Simulation summary

transition-state theory on HSE06-D3(BJ)//r2SCAN+rVV10 predicts that the reaction O-H* + O-InMe2* → (O)2InMe* + CH4 (later ligand exchange; following O-H* + InMe3 → O-InMe2* + CH4; the grafted In is bonded to two O of the surface) on hydroxylated monoclinic HfO2(001), with 7.6 bridging OH per nm² (1.06 nm² cell) (remark: r2SCAN+rVV10 missed its lab check on barriers) has a common logarithm of the barrier-crossing rate coefficient in s⁻¹ at 100 °C of -0.6, a common logarithm of the barrier-crossing rate coefficient in s⁻¹ at 200 °C of 2.5, a common logarithm of the barrier-crossing rate coefficient in s⁻¹ at 300 °C of 4.5 and a common logarithm of the barrier-crossing rate coefficient in s⁻¹ at 400 °C of 6.0.
RPBE on r2SCAN geometries predicts that vacancy-assisted Mn migration in ditungsten carbide in P-31m (replacing tungsten, with a tungsten-site vacancy as its partner) (remark: not checked against measurements) has a solute–vacancy binding energy (positive = attractive) of 0.11 eV.
r2SCAN + transition-state theory with a kT/h prefactor predicts that a regular silicon–oxygen bond near the interface of SiO2 on the polar faces of Al0.25Ga0.75N (1.4 Å into the amorphous SiO2 from interface 2, the N face, (000-1), of Al0.25Ga0.75N against SiO2, total charge 0, reaction: Si-O + H2 → Si-H + H-O) (remark: one path at one site in one model; the bonds that change differ from those named; the products have a lower arrangement; not checked against measurements) has a log10 of the reverse-reaction rate per second with zero-point vibrational energy correction, 125 °C of -0.1 and a log10 of the reverse-reaction rate per second with zero-point vibrational energy correction, 400 °C of 5.4.
r2SCAN+rVV10 predicts that the reaction O-H* + O-SnBr3* → (O)2SnBr2* + HBr (later ligand exchange; following O-H* + SnBr4 → O-SnBr3* + HBr; the grafted Sn is bonded to one O of the surface) on amorphous SiO2 with a surface OH concentration of 4.1 per nm² (in-plane supercell area 1.45 nm²) (remark: not checked against measurements; one patch of a glass that a learned potential made) has an overall reaction energy, products separated of 1.26 eV, a reaction energy ΔE before by-product desorption, products adsorbed of 0.89 eV and an E_des of the gaseous product of 0.37 eV.